Computed values

## IrCo2 (P-3m1)
DFT-PBE results
remark: not the ground state
magnetization M: 1.13 μB per atom

## PVO4 (Cmmm), under biaxial strain of +1.2% in the (001) plane
DFT (r2SCAN) results
magnetization M: 0.00 μB per atom

## L21 Co2MnSb
DFT (LDA) results
magnetization M: 1.36 μB per atom

## FePtNi2 (Pmm2), uniaxial [100] strain of +0.75%
DFT-PBEsol results
magnetization M: 1.18 μB per atom

## NiAs-type MnSe (P63/mmc), -1% biaxial strain in the (0001) plane
PBE0 results
magnetization M: 0.00 μB per atom

## Fe4Co3Mn (Cmmm)
DFT-PBEsol results
magnetization M: 2.20 μB per atom

## Fe2SnSi (P-6m2)
DFT (LDA) results
magnetization M: 0.51 μB per atom

## HfVN2 (Imm2), on the lattice of NbVN2
DFT-PBE results
magnetization M: 0.15 μB per atom

## FeCo3 (Pm-3m)
DFT-PBE results
magnetization M: 1.86 μB per atom

## ZrCoN2 (R-3m)
DFT-PBEsol results
remark: not the ground state
magnetization M: 0.23 μB per atom

## TaMnB2 (Amm2), under biaxial strain of +1.5% in the (010) plane
DFT-PBEsol results
magnetization M: 0.45 μB per atom

## MgCo3Ti4O12 (Im-3)
DFT (r2SCAN) results
magnetization M: 0.45 μB per atom

## Co (Im-3m)
DFT (LDA) results
magnetization M: 1.68 μB per atom
lab value: saturation moment per atom 1.41 μB (bcc)

## VNbO4 (Cmmm), under biaxial strain of +2.4% in the (001) plane
DFT-PBEsol results
magnetization M: 0.29 μB per atom

## WVS3Se (P3m1)
DFT (r2SCAN) results
magnetization M: 0.16 μB per atom

## Fe2Pt3Ni3 (Cmmm), uniaxial [010] strain of -3%
DFT-PBE results
magnetization M: 1.20 μB per atom